Relaxed structures from a DFT study of one NO molecule in amorphous As2Se3

They can include metastable forms, forms that only their symmetry keeps from distorting, and reference structures, such as a clean host or a free molecule. Many lattices were held, and may come from another functional. Learned potentials proposed many of the starting structures, and made any amorphous part.

A cell of the film with one added NO (42 As, 1 N, 1 O and 63 Se atoms, net moment 1 μB), relaxed in r2SCAN+rVV10:
107
Lattice="14.1079 -0.1771 -0.0477 -0.1862 14.6482 0.2747 -0.0532 0.2652 14.6009" pbc="T T T"
As 3.055 11.664 0.415
Se 4.713 9.91 0.611
As 10.679 12.544 0.728
As 9.676 6.143 0.932
Se 0.136 6.177 1.044
Se 2.371 6.953 1.081
Se 8.529 0.603 1.294
Se 2.579 0.436 1.408
As 4.641 1.746 1.402
As 12.364 0.693 1.503
Se 12.38 11.142 1.698
Se 8.707 11.456 1.79
Se 6.271 6.367 1.961
Se 10.431 8.159 1.998
As 0.144 12.888 2.028
Se 3.858 3.955 2.057
Se 5.469 13.287 2.061
Se 1.681 11.02 2.319
Se 13.524 2.409 2.745
As 10.326 1.454 2.756
As 6.955 8.429 3.016
As 7.707 13.503 3.013
As 7.606 5.168 3.648
As 12.057 7.406 3.667
Se 11.13 5.199 3.796
Se 4.821 9.478 3.758
As 1.055 1.21 3.939
As 4.183 13.433 4.117
Se 4.277 1.219 4.349
Se -0.114 13.632 4.334
Se 3.145 6.801 4.571
Se 10.18 14.361 4.634
N 9.572 11.005 4.654
O 8.438 10.717 4.752
As 6.599 1.743 5.027
As 1.866 4.775 5.024
Se 7.538 7.181 4.995
Se 6.102 4.114 5.217
Se 13.864 10.277 5.266
Se 10.945 8.578 5.504
Se 5.919 12.903 5.699
As 12.229 4.45 5.836
Se 0.037 6.103 5.987
As 2.084 10.637 5.998
Se 0.185 1.84 6.142
Se 9.495 2.662 6.052
Se 5.22 9.371 6.05
As 10.938 0.876 6.748
As 3.839 7.479 6.79
As 13.016 8.637 6.785
Se 3.081 4.128 6.969
Se 6.391 1.35 7.415
As 4.633 14.171 7.358
As 2.19 1.91 7.455
Se 10.97 5.722 7.47
Se 1.734 12.516 7.518
As 10.958 11.531 7.565
Se 2.081 8.941 7.696
Se 8.605 10.904 7.909
As 9.68 3.817 8.223
Se 9.143 14.206 8.274
Se 6.575 8.232 8.642
Se 12.146 9.812 8.73
As 8.959 8.727 8.819
As 13.684 4.043 8.919
Se 11.311 2.291 9.043
Se 5.162 12.764 9.247
Se 0.957 6.259 9.437
Se 12.787 14.095 9.445
Se 1.163 2.426 9.549
As 2.902 11.858 9.518
As 10.686 12.864 9.592
Se 6.16 4.391 10.34
Se 3.827 7.225 10.349
Se 2.021 13.844 10.629
Se 9.344 5.96 10.746
Se 6.658 0.975 10.761
As 6.058 8.005 10.955
As -0.151 12.851 11.039
Se 12.769 4.282 11.138
Se 8.912 9.624 11.062
As 8.689 2.204 11.281
As 4.055 5.043 11.382
As 7.678 13.596 11.49
Se 5.316 10.199 11.65
As 0.598 5.868 11.757
Se 13.748 7.864 12.04
Se 9.739 0.192 12.097
As 7.478 5.337 12.157
As 10.079 7.806 12.194
As 13.175 1.262 12.283
Se 1.162 2.458 12.993
As 3.703 9.144 13.169
Se 1.863 10.719 13.232
Se 13.408 13.588 13.212
Se 10.041 11.564 13.32
Se 8.231 3.377 13.367
As 2.577 0.617 13.534
Se 4.542 2.004 13.526
Se 4.933 5.806 13.52
Se 6.533 13.224 13.601
Se 8.394 7.757 13.919
Se 11.759 2.097 14.088
Se 11.521 5.796 14.149
As 7.703 11.197 14.098
As 12.878 7.81 14.276
As 2.879 5.104 14.638

A cell of the film with one added NO (42 As, 1 N, 1 O and 63 Se atoms, net moment 1 μB), relaxed in r2SCAN+rVV10:
107
Lattice="14.1079 -0.1771 -0.0477 -0.1862 14.6482 0.2747 -0.0532 0.2652 14.6009" pbc="T T T"
As 3.141 11.625 0.52
Se 4.666 9.759 0.609
Se 0.05 5.967 0.928
As 9.506 6.235 0.924
As 10.744 12.541 0.945
Se 2.259 6.816 1.031
Se 8.549 0.689 1.276
Se 2.613 0.455 1.373
As 12.431 0.779 1.393
As 4.715 1.692 1.399
Se 12.461 11.111 1.8
Se 3.974 3.934 2.02
Se 6.182 6.428 1.963
Se 10.395 8.214 1.959
As 0.226 12.861 2.068
Se 5.56 13.292 2.147
Se 8.782 11.585 2.154
Se 1.732 10.988 2.398
As 10.407 1.588 2.632
Se 13.593 2.454 2.689
As 6.982 8.468 2.981
As 7.779 13.722 3.173
As 7.577 5.186 3.574
As 12.048 7.421 3.591
Se 11.094 5.221 3.752
Se 4.885 9.54 3.757
As 1.111 1.242 3.889
As 4.23 13.432 4.158
Se -0.037 13.666 4.344
Se 4.308 1.23 4.372
Se 3.212 6.828 4.452
Se 10.339 14.47 4.474
As 1.935 4.807 4.936
Se 7.618 7.192 4.928
As 6.628 1.79 5.031
Se 6.148 4.159 5.224
Se -0.136 10.463 5.301
Se 11.001 8.642 5.41
As 12.269 4.458 5.743
Se 5.928 12.908 5.779
Se 0.071 6.122 5.869
As 2.206 10.584 5.947
Se 9.58 2.646 6.02
Se 5.328 9.383 6.038
Se 0.235 1.859 6.09
As 3.971 7.433 6.672
As 13.056 8.623 6.709
As 11.005 0.868 6.774
Se 3.08 4.216 6.944
Se 6.463 1.426 7.418
As 2.262 1.951 7.354
Se 11.057 5.698 7.447
As 4.689 14.261 7.404
As 11.014 11.524 7.475
Se 1.902 12.475 7.469
Se 2.193 8.824 7.579
Se 8.674 10.805 7.594
As 9.74 3.81 8.184
Se 9.168 14.188 8.222
Se 6.615 8.235 8.606
Se 12.159 9.793 8.648
As 13.763 4.007 8.848
As 8.995 8.751 8.781
Se 11.346 2.237 8.996
Se 5.265 12.972 9.348
Se 0.943 6.249 9.441
Se 12.829 13.994 9.385
Se 1.253 2.404 9.469
As 3.08 11.883 9.488
As 10.697 12.816 9.523
Se 3.89 7.125 10.229
O 1.133 9.829 10.213
Se 6.25 4.338 10.362
Se 2.05 13.797 10.595
Se 6.934 0.996 10.838
Se 9.376 6.053 10.77
As 6.057 7.999 10.913
N 1.479 9.012 10.986
Se 8.901 9.763 10.99
As -0.112 12.786 11.033
Se 12.816 4.159 11.066
As 4.116 4.991 11.347
As 8.931 2.228 11.458
Se 5.253 10.164 11.64
As 7.883 13.591 11.661
As 0.544 5.835 11.75
Se 13.434 7.714 12.008
As 13.319 1.216 12.181
As 7.518 5.362 12.168
As 9.988 7.947 12.217
Se 9.901 0.192 12.328
Se 1.335 2.382 12.849
As 3.582 9.144 13.118
Se 13.497 13.563 13.198
Se 1.863 10.818 13.308
As 2.704 0.551 13.504
Se 4.668 1.949 13.526
Se 8.29 3.466 13.471
Se 4.924 5.842 13.478
Se 10.033 11.537 13.572
Se 6.607 13.214 13.723
Se 8.247 7.862 13.896
Se 11.973 2.217 13.958
Se 11.314 5.785 14.146
As 12.774 7.702 14.335
As 7.733 11.243 14.442
As 2.925 5.008 14.604

A cell of the film with one added NO (42 As, 1 N, 1 O and 63 Se atoms, net moment 1 μB), relaxed in r2SCAN+rVV10:
107
Lattice="14.1079 -0.1771 -0.0477 -0.1862 14.6482 0.2747 -0.0532 0.2652 14.6009" pbc="T T T"
As 3.149 11.631 0.429
Se 4.663 9.743 0.547
As 9.708 6.23 0.861
As 10.712 12.526 0.949
Se 0.082 6.127 0.96
Se 2.333 6.852 1.114
Se 2.566 0.37 1.448
Se 8.42 0.637 1.437
As 12.309 0.784 1.427
As 4.641 1.644 1.431
Se 6.353 6.185 1.845
Se 12.447 11.107 1.796
Se 10.547 8.21 1.934
As 0.213 12.864 2.045
Se 3.859 3.864 2.08
Se 8.771 11.527 2.188
Se 1.729 10.976 2.297
Se 5.516 13.168 2.311
As 10.311 1.558 2.724
Se 13.526 2.447 2.673
As 7.01 8.272 2.862
As 7.754 13.606 3.304
As 7.662 5.003 3.561
As 12.15 7.379 3.594
Se 4.858 9.27 3.624
Se 11.138 5.191 3.679
As 1.034 1.258 3.908
As 4.171 13.359 4.304
Se -0.046 13.65 4.329
Se 4.213 1.165 4.405
Se 3.043 6.709 4.514
Se 10.322 14.437 4.55
Se 7.703 7.069 4.826
As 1.738 4.708 4.988
As 6.511 1.713 5.132
Se 6.111 4.108 5.18
Se -0.068 10.494 5.312
Se 11.079 8.613 5.389
As 12.088 4.412 5.773
Se 5.299 9.135 5.896
Se 9.395 2.579 6.035
Se -0.071 6.03 6.003
Se 5.809 12.9 6.007
Se 0.055 1.82 6.098
As 2.217 10.692 6.113
As 3.848 7.34 6.705
As 13.104 8.661 6.728
As 10.816 0.843 6.891
Se 3.015 4.039 6.882
Se 10.773 5.717 7.351
Se 6.186 1.512 7.524
As 2.022 1.887 7.455
Se 8.601 10.594 7.486
As 10.884 11.482 7.456
As 4.439 14.334 7.523
Se 2.182 8.873 7.675
Se 1.674 12.447 7.735
As 9.478 3.829 8.154
Se 8.927 14.139 8.228
O 5.274 10.697 8.349
Se 6.706 7.834 8.562
Se 12.145 9.832 8.634
As 9.023 8.577 8.716
As 13.537 4.127 8.862
N 4.439 10.231 9.033
Se 11.086 2.312 9.058
Se 0.873 6.271 9.347
Se 0.944 2.483 9.499
As 10.408 12.721 9.515
Se 12.477 13.992 9.501
Se 4.8 13.519 9.743
As 2.8 12.061 9.84
Se 3.878 7.08 10.262
Se 6.218 4.292 10.485
Se 1.596 14.02 10.709
Se 9.333 5.871 10.835
As 6.112 7.835 10.883
Se 8.861 9.609 10.907
Se 6.961 1.093 10.986
Se 12.715 4.333 11.133
As 13.658 12.68 11.134
As 4.061 4.945 11.398
As 8.955 2.272 11.704
As 0.591 5.864 11.687
Se 5.402 10.044 11.657
As 7.838 13.636 11.755
Se 13.827 7.894 11.99
As 10.077 7.839 12.097
As 13.15 1.308 12.281
As 7.469 5.346 12.302
Se 9.843 0.177 12.512
Se 1.173 2.423 12.997
As 3.623 9.092 13.073
Se 1.934 10.84 13.16
Se 13.208 13.657 13.345
Se 4.855 5.797 13.529
As 2.525 0.55 13.571
Se 4.52 1.901 13.558
Se 9.977 11.525 13.584
Se 8.184 3.485 13.694
Se 6.523 13.162 13.787
Se 8.431 7.875 13.855
Se 11.803 2.307 14.046
Se 11.518 5.89 14.035
As 12.933 7.86 14.221
As 7.696 11.211 14.485
As 2.848 5.01 14.676

A cell of the film with one added NO (42 As, 1 N, 1 O and 63 Se atoms, net moment 1 μB), relaxed in r2SCAN+rVV10:
107
Lattice="14.5359 -0.3876 0.4641 -0.3827 14.5631 0.4318 0.491 0.4593 14.5734" pbc="T T T"
Se 4.666 6.026 0.362
As 1.624 10.503 0.496
Se 1.239 1.62 0.676
As 11.535 2.199 0.693
As 2.294 14.257 0.763
As 7.222 1.156 1.126
Se 1.48 8.169 1.145
Se 8.749 12.968 1.435
As 6.493 12.077 1.502
Se 11.231 6.757 1.684
Se 5.83 2.929 2.001
As 5.884 8.632 2.087
Se 1.93 4.856 2.318
As 12.614 8.662 2.293
As 12.862 5.081 2.401
Se 3.085 11.134 2.361
As 9.142 3.807 2.467
Se 7.641 7.058 2.636
Se 10.758 10.204 2.566
Se 5.475 13.99 2.598
As 2.147 2.422 2.741
As 4.232 5.529 2.682
As 12.613 11.798 2.818
Se 8.764 1.467 2.957
Se 6.613 10.551 3.399
Se 11.362 3.54 3.492
Se 4.097 7.816 3.524
Se 11.711 13.849 3.62
As 1.333 10.892 3.996
Se 0.172 2.301 4.105
Se 0.747 13.212 4.464
Se 13.325 8.271 4.569
As 6.947 6.574 4.907
As 1.149 4.146 5.368
As 11.347 7.147 5.392
Se 8.696 5.036 5.535
Se 10.26 0.267 5.717
Se 9.273 11.53 5.704
Se 8.042 8.562 5.76
As 4.934 12.588 5.819
Se 3.26 2.999 5.931
Se 2.791 10.357 5.856
Se 6.786 14.161 5.941
As 12.172 13.965 5.993
Se 12.472 5.107 6.117
Se 1.174 7.197 6.418
As 11.538 11.602 6.48
As 1.22 13.622 6.761
Se 10.126 2.244 6.935
Se 4.556 6.109 7.045
Se 3.528 14.171 7.008
As 7.971 12.68 7.416
Se 11.204 8.159 7.581
Se 5.99 11.226 7.556
As 1.678 11.392 7.696
Se 8.335 5.534 7.8
Se 14.134 9.836 7.806
As 8.809 7.945 7.939
Se 14.668 3.447 7.989
As 13.805 5.714 8.001
Se 5.651 2.423 8.085
As 3.337 3.224 8.337
As 2.549 6.684 8.294
As 5.723 7.391 8.737
Se 11.301 12.187 8.796
Se 3.673 8.773 8.912
As 9.869 1.094 9.044
Se 1.896 1.31 9.02
As 12.825 10.472 9.703
Se 12.137 1.597 9.756
Se 6.312 14.08 9.871
Se 5.402 5.55 10.249
As 7.8 10.88 10.24
As 6.394 1.758 10.28
Se 8.669 2.716 10.342
Se 14.345 11.963 10.899
As 1.806 9.598 10.977
As 0.872 2.244 11.054
Se 14.319 4.024 11.229
Se 8.892 6.483 11.331
Se 9.884 10.126 11.267
As 12.028 3.256 11.483
As 3.829 0.929 11.644
Se 6.525 9.305 11.594
Se 3.415 11.374 11.58
As 7.038 12.78 11.783
Se 2.919 3.193 11.855
Se 12.53 13.078 11.905
Se 2.648 7.658 12.073
As 6.653 6.186 12.183
Se 9.122 13.863 12.317
O 12.004 7.035 12.525
As 8.64 8.545 12.611
Se 6.859 3.928 12.95
N 11.614 7.95 13.129
Se 12.274 1.55 13.152
Se 14.647 9.479 13.237
Se 1.651 14.271 13.241
Se 5.166 0.871 13.678
As 0.87 7.801 13.74
Se 4.106 10.733 13.694
As 12.015 11.703 13.854
As 9.513 12.151 13.969
As 5.061 4.047 14.57
Se 10.175 4.125 14.702
Se 13.784 4.277 14.963
Se 13.071 13.349 15.237

A cell of the film with one added NO (42 As, 1 N, 1 O and 63 Se atoms, net moment 1 μB), relaxed in r2SCAN+rVV10:
107
Lattice="14.5359 -0.3876 0.4641 -0.3827 14.5631 0.4318 0.491 0.4593 14.5734" pbc="T T T"
Se 4.662 6.047 0.357
As 1.616 10.515 0.454
Se 1.22 1.687 0.66
As 11.504 2.272 0.653
As 2.278 14.311 0.818
As 7.234 1.197 1.145
Se 1.496 8.187 1.128
Se 8.759 12.997 1.445
As 6.497 12.119 1.522
Se 11.282 6.869 1.663
Se 5.835 2.966 2.014
As 5.884 8.677 2.091
Se 1.911 4.921 2.344
As 12.869 5.152 2.328
As 12.671 8.735 2.347
Se 3.084 11.173 2.315
As 9.137 3.866 2.466
Se 7.641 7.097 2.627
Se 10.805 10.262 2.641
Se 5.497 14.029 2.63
As 2.125 2.482 2.725
As 4.223 5.571 2.681
As 12.641 11.876 2.86
Se 8.772 1.526 2.975
Se 11.38 3.618 3.447
Se 6.606 10.588 3.417
Se 4.102 7.857 3.528
Se 11.716 13.917 3.66
As 1.342 10.957 3.964
Se 0.143 2.353 4.074
Se 0.855 13.293 4.471
Se 13.368 8.268 4.61
As 6.949 6.601 4.893
As 1.161 4.127 5.397
As 11.373 7.148 5.398
Se 8.696 5.054 5.504
Se 10.249 0.313 5.734
Se 9.274 11.567 5.712
Se 8.052 8.576 5.763
Se 2.771 10.341 5.824
As 4.914 12.63 5.886
Se 3.217 2.882 5.962
As 12.165 14.026 6.037
Se 6.77 14.196 5.988
Se 12.475 5.095 6.118
Se 1.136 7.185 6.466
As 11.536 11.652 6.495
As 1.206 13.595 6.808
Se 10.068 2.283 6.961
Se 4.522 6.061 7.019
Se 3.506 14.101 7.211
As 7.978 12.703 7.432
Se 11.2 8.152 7.592
Se 6.009 11.228 7.562
As 1.653 11.341 7.682
Se 8.329 5.521 7.774
Se 14.084 9.819 7.8
As 8.807 7.931 7.938
Se 14.65 3.407 7.997
As 13.779 5.673 8.032
Se 5.627 2.384 8.12
As 2.543 6.648 8.309
As 3.302 3.164 8.358
As 5.713 7.347 8.69
Se 11.288 12.197 8.818
Se 3.672 8.743 8.882
As 9.831 1.09 9.045
Se 1.876 1.242 9.059
As 12.812 10.473 9.714
Se 12.115 1.509 9.756
Se 6.295 14.057 9.904
Se 5.388 5.513 10.212
As 7.82 10.894 10.208
As 6.377 1.733 10.316
Se 8.651 2.701 10.375
Se 14.352 11.954 10.899
As 1.794 9.582 10.951
As 0.855 2.183 11.086
Se 14.326 3.957 11.223
Se 8.857 6.478 11.332
Se 9.86 10.108 11.278
As 12.014 3.235 11.422
Se 6.477 9.299 11.499
Se 3.395 11.376 11.534
As 3.826 0.888 11.68
As 7.052 12.748 11.795
Se 2.906 3.148 11.864
Se 12.551 13.071 11.931
Se 2.653 7.652 12.054
As 6.609 6.166 12.158
Se 9.128 13.845 12.318
N 12.57 6.564 12.429
As 8.529 8.55 12.575
O 11.85 7.441 12.7
Se 6.807 3.919 12.945
Se 12.194 1.568 13.139
Se 14.659 9.476 13.227
Se 1.663 14.232 13.306
Se 4.094 10.738 13.646
Se 5.159 0.879 13.719
As 0.885 7.799 13.729
As 12.041 11.731 13.907
As 9.53 12.159 13.995
As 5.038 4.067 14.595
Se 10.108 4.163 14.691
Se 13.703 4.387 14.832
Se 13.059 13.416 15.272

A cell of the film with one added NO (42 As, 1 N, 1 O and 63 Se atoms, net moment 1 μB), relaxed in r2SCAN+rVV10:
107
Lattice="14.5359 -0.3876 0.4641 -0.3827 14.5631 0.4318 0.491 0.4593 14.5734" pbc="T T T"
Se 4.698 6.11 0.377
Se 1.341 1.9 0.52
As 1.47 10.54 0.676
As 2.271 14.431 0.701
As 7.246 1.168 1.079
Se 8.762 12.969 1.208
Se 1.608 8.218 1.339
As 6.487 12.112 1.43
Se 5.951 3.013 1.953
As 5.94 8.728 2.052
Se 11.23 6.601 2.153
As 9.327 3.65 2.324
As 12.988 4.888 2.357
Se 1.955 5.059 2.497
Se 7.806 7.237 2.51
As 12.662 8.558 2.454
Se 10.837 10.182 2.455
Se 2.916 11.283 2.511
As 2.2 2.606 2.633
Se 5.535 14.005 2.585
As 4.302 5.616 2.704
As 12.627 11.864 2.809
Se 8.757 1.385 2.951
Se 11.559 3.129 3.161
Se 6.598 10.657 3.374
Se 4.301 7.88 3.613
Se 11.659 13.859 3.663
Se 0.155 2.339 3.863
As 1.215 11.067 4.188
As 7.079 6.443 4.675
Se 13.222 8.533 4.802
Se 1.047 13.411 4.827
Se 8.907 4.917 5.045
As 1.133 3.869 5.476
As 11.291 7.21 5.481
Se 9.33 11.436 5.678
Se 12.45 5.105 5.881
Se 8.053 8.322 5.864
Se 2.603 10.201 5.971
As 12.161 13.972 6.034
Se 10.239 0.109 6.056
Se 2.978 2.376 6.077
As 4.739 12.628 6.146
Se 6.695 14.089 6.128
Se 1.088 6.951 6.527
As 11.598 11.599 6.518
Se 10.152 2.276 6.915
Se 4.476 6.05 6.928
As 1.103 13.426 7.213
Se 8.364 4.964 7.336
Se 6.003 10.958 7.334
As 7.969 12.473 7.402
Se 14.29 3.092 7.849
Se 11.074 7.867 7.804
As 13.626 5.423 7.944
As 1.465 11.07 7.881
As 8.679 7.318 7.954
Se 3.401 13.632 7.954
Se 5.467 2.285 8.104
Se 13.897 9.427 8.132
As 2.566 6.536 8.342
As 3.178 3.053 8.385
As 5.709 7.375 8.525
Se 11.385 12.269 8.793
Se 3.656 8.706 8.899
As 10.378 1.91 9.305
Se 1.681 1.298 9.367
Se 11.322 4.133 9.539
Se 8.361 10.063 9.663
As 12.547 10.395 9.847
Se 6.718 14.128 9.869
Se 5.614 5.566 10.099
As 6.388 1.714 10.256
Se 8.456 3.009 10.273
Se 0.319 4.892 10.616
As 6.248 10.682 10.665
Se 14.247 11.738 10.98
As 1.885 9.464 11.126
As 1.031 2.678 11.303
Se 8.953 6.693 11.531
As 3.858 0.941 11.566
Se 3.328 3.341 11.647
As 12.479 4.34 11.69
Se 3.203 11.488 11.72
As 9.05 9.114 11.811
As 6.803 12.858 11.896
Se 9.21 12.813 11.976
Se 12.64 13.121 11.977
As 6.639 6.38 12.136
Se 3.018 7.721 12.283
Se 12.3 2.081 12.413
Se 6.888 9.553 12.775
Se 6.893 4.091 12.876
Se 0.201 9.586 12.929
O 11.831 7.424 13.148
Se 1.569 14.518 13.206
Se 5.18 0.878 13.632
As 1.208 7.648 13.926
Se 3.955 11.022 13.86
As 12.173 11.7 13.904
N 11.461 8.173 13.967
As 9.63 11.739 14.099
Se 10.155 3.892 14.513
As 5.139 4.133 14.548
Se 13.792 4.393 14.705
As 12.163 2.597 14.819
Se 13 13.473 15.273

A cell of the film with one added NO (42 As, 1 N, 1 O and 63 Se atoms, net moment 1 μB), relaxed in r2SCAN+rVV10:
107
Lattice="14.5359 -0.3876 0.4641 -0.3827 14.5631 0.4318 0.491 0.4593 14.5734" pbc="T T T"
Se 4.676 6.108 0.426
Se 1.35 1.858 0.568
As 1.455 10.53 0.735
As 2.287 14.405 0.686
As 7.251 1.182 1.101
Se 8.738 12.969 1.223
Se 1.633 8.208 1.389
As 6.461 12.121 1.452
Se 11.327 6.675 1.932
Se 5.952 3.023 1.98
As 5.922 8.724 2.083
As 9.346 3.685 2.298
As 13.015 4.939 2.281
Se 7.805 7.247 2.529
As 12.717 8.607 2.46
Se 10.845 10.177 2.5
Se 1.965 5.015 2.551
Se 2.909 11.276 2.559
Se 5.529 14.027 2.603
As 2.209 2.556 2.686
As 4.306 5.599 2.754
As 12.614 11.881 2.829
Se 8.785 1.42 2.953
Se 11.584 3.196 3.131
Se 6.579 10.663 3.394
Se 4.307 7.867 3.667
Se 11.621 13.863 3.678
Se 0.151 2.293 3.893
As 1.195 11.041 4.223
As 7.073 6.426 4.681
Se 13.251 8.476 4.809
Se 0.971 13.384 4.852
Se 8.911 4.911 5.042
As 11.31 7.168 5.445
As 1.083 3.874 5.483
Se 9.283 11.436 5.681
Se 12.463 5.069 5.892
Se 8.034 8.306 5.881
Se 2.585 10.208 6.018
As 12.129 13.952 6.05
Se 10.217 0.094 6.1
Se 2.992 2.452 6.076
As 4.703 12.655 6.136
Se 6.665 14.104 6.138
As 11.553 11.577 6.514
Se 1.103 6.903 6.576
Se 10.133 2.273 6.934
Se 4.498 6.119 6.968
As 1.071 13.433 7.236
Se 8.374 4.946 7.335
Se 5.952 10.965 7.306
As 7.921 12.47 7.406
Se 11.074 7.844 7.759
Se 14.261 3.062 7.869
As 1.434 11.082 7.92
Se 3.374 13.671 7.944
As 13.611 5.394 7.975
As 8.691 7.294 7.953
Se 5.467 2.329 8.108
Se 13.887 9.423 8.124
As 3.179 3.098 8.389
As 2.584 6.528 8.395
As 5.714 7.443 8.582
Se 11.341 12.224 8.797
Se 3.627 8.73 8.965
As 10.369 1.943 9.329
Se 1.701 1.334 9.382
Se 11.308 4.171 9.565
Se 8.259 10.055 9.669
As 12.498 10.34 9.837
Se 6.731 14.174 9.878
Se 5.636 5.603 10.115
As 6.384 1.756 10.261
Se 8.451 3.053 10.289
Se 0.321 4.935 10.611
As 6.171 10.744 10.676
Se 14.187 11.671 11.003
As 1.875 9.425 11.168
As 1.04 2.728 11.312
As 3.859 0.994 11.565
Se 8.924 6.754 11.631
Se 3.334 3.395 11.663
As 12.491 4.349 11.71
As 8.969 9.179 11.838
Se 3.115 11.492 11.758
As 6.772 12.905 11.908
Se 9.178 12.805 11.991
Se 12.589 13.07 11.99
As 6.604 6.404 12.185
Se 3.054 7.729 12.344
Se 12.328 2.076 12.406
N 12.724 7.257 12.7
O 11.675 7.776 12.794
Se 6.779 9.582 12.77
Se 6.883 4.113 12.909
Se 0.199 9.543 13.017
Se 1.566 14.562 13.19
Se 5.186 0.908 13.633
Se 3.918 11.072 13.889
As 12.124 11.668 13.929
As 1.243 7.616 13.987
As 9.582 11.734 14.12
Se 10.186 3.897 14.492
As 5.128 4.131 14.581
Se 13.837 4.348 14.68
As 12.183 2.583 14.818
Se 12.981 13.448 15.269

A cell of the film with one added NO (42 As, 1 N, 1 O and 63 Se atoms, net moment 1 μB), relaxed in r2SCAN+rVV10:
107
Lattice="14.5359 -0.3876 0.4641 -0.3827 14.5631 0.4318 0.491 0.4593 14.5734" pbc="T T T"
Se 4.613 5.976 0.344
As 1.484 10.41 0.431
Se 1.298 1.797 0.639
As 2.252 14.34 0.869
As 7.258 1.135 1.123
Se 1.504 8.088 1.141
As 6.531 12.092 1.443
Se 8.81 12.942 1.396
Se 11.38 6.791 1.618
Se 5.86 2.911 1.983
As 5.921 8.651 1.988
As 12.929 5.044 2.299
As 12.746 8.712 2.286
Se 2.931 11.166 2.255
As 9.185 3.773 2.461
Se 1.901 5.002 2.538
Se 7.753 7.138 2.495
Se 10.866 10.252 2.528
Se 5.582 13.951 2.649
As 4.253 5.544 2.685
As 12.643 11.945 2.737
As 2.122 2.555 2.752
Se 8.768 1.446 2.983
Se 11.453 3.407 3.299
Se 6.496 10.581 3.349
Se 4.218 7.841 3.502
Se 11.669 13.899 3.691
As 1.341 11.181 4.06
Se 14.599 1.982 4.441
Se 13.418 8.34 4.565
Se 1.558 13.526 4.645
As 7.045 6.531 4.728
O 5.96 3.353 5.198
Se 8.921 5.117 5.324
As 11.394 7.23 5.317
N 6.99 2.972 5.613
As 1.125 3.872 5.566
Se 7.974 8.547 5.692
Se 9.152 11.621 5.656
Se 2.73 10.205 5.808
Se 10.292 0.257 6.011
Se 12.456 5.144 5.983
As 12.143 13.896 6.073
Se 2.854 2.277 6.238
Se 6.636 14.261 6.236
As 4.774 12.697 6.271
Se 1.087 7.014 6.478
As 11.419 11.536 6.458
Se 4.453 5.927 6.927
Se 10.513 2.353 7.008
As 1.17 13.46 7.013
As 7.968 12.68 7.488
Se 8.353 5.416 7.583
Se 11.113 8.112 7.559
Se 13.922 9.665 7.691
As 1.538 11.104 7.67
Se 6.036 11.152 7.655
As 8.72 7.833 7.859
Se 14.317 3.233 7.989
As 13.668 5.575 8.006
Se 3.359 13.652 8.022
Se 5.335 2.222 8.307
As 2.539 6.526 8.29
As 5.697 7.254 8.531
As 3.016 2.948 8.557
Se 3.675 8.644 8.827
Se 11.202 12.051 8.794
As 10.463 1.91 9.394
Se 1.521 1.178 9.47
As 12.702 10.29 9.644
Se 11.278 4.155 9.717
Se 6.378 13.991 9.928
Se 5.517 5.408 10.062
Se 8.407 2.897 10.24
As 7.877 10.867 10.174
As 6.321 1.611 10.406
Se 0.271 4.731 10.789
Se 14.298 11.751 10.828
As 1.77 9.374 10.949
Se 6.394 9.303 11.327
Se 9.847 10.026 11.335
As 0.917 2.49 11.452
Se 8.838 6.54 11.483
Se 3.158 11.337 11.54
As 3.824 0.782 11.703
Se 3.212 3.166 11.784
As 7.128 12.691 11.799
Se 12.608 13.063 11.806
As 12.45 4.309 11.88
As 6.541 6.12 12.108
Se 2.878 7.594 12.076
Se 9.209 13.795 12.252
Se 12.126 2.067 12.621
As 8.351 8.613 12.623
Se 6.773 3.877 12.904
Se 14.563 9.022 13.183
Se 1.58 14.324 13.375
Se 3.969 10.748 13.624
Se 5.16 0.739 13.741
As 1.089 7.511 13.733
As 12.124 11.808 13.825
As 9.599 12.117 13.936
As 5.029 3.99 14.585
Se 10.073 4.112 14.664
Se 13.759 4.244 14.825
As 11.958 2.637 15.009
Se 12.938 13.589 15.211
